Computed values

formula; space group; case; theory; remark; result
Ca4Al3GaO10; Cm; -; MACE-MPA-0+D3(BJ) (machine-learned potential); -; compression modulus 146 GPa
LaGe; Cmcm; (100) surface, 11.3 Å film; HISS; -; electron work function 3.50 eV
Rb2Li2ZrTe4; C2; -; HSE; -; "calculated largest energy gap near the Fermi level 2.331 eV; calculated energy gap between occupied and unoccupied states 2.331 eV"
Ga2AsSb; P1; In substituting for Ga (site 8 of 8), 1 in 16; HSE; -; ΔE_sub 0.29 eV
RuCo2Rh3Al6; Pmm2; -; r²SCAN; -; compression modulus 210 GPa
VPd3Cu2; P4/mmm; (101) surface, 13.2 Å film; DFT-LDA; -; electron work function 4.72 eV
Na5AuBr4; C2/m; -; PET-MAD-S 1.6 (machine-learned potential); -; "G_VRH 11.85 GPa; Hill Young's modulus E_H 30.00 GPa; highest Γ-point phonon frequency of the simulation cell 176.6 1/cm; VRH Poisson's ratio 0.266; longitudinal wave speed c_L in a polycrystal 3.055 km/s; transverse elastic wave velocity in the polycrystal 1.725 km/s"
Au2Ag3; C2/m; -; GGA-PBEsol; doubtful: the k-mesh, or the interpolation on it, may be too coarse; density of states N(E) averaged over approximately E_F ± 0.4 eV 0.259 states/eV per atom